* ordered In0.5Ga0.5AlO3 (R3), -1% isotropic strain within the (0001) plane: PBE volume 10.0 Å³/atom